With r2SCAN, we obtain for Sc3ZrCu2 (space group P4/mmm) (under biaxial strain of -2.4% in the (001) plane) a lattice constant a of 3.148 Å, a lattice constant c of 11.34 Å, a density of 5.219 g/cm³, a mean distance to the nearest neighbour of 2.839 Å, a shortest distance from Cu to its first shell of neighbours of 2.773 Å and a longest distance from Cu to its first shell of neighbours of 2.784 Å.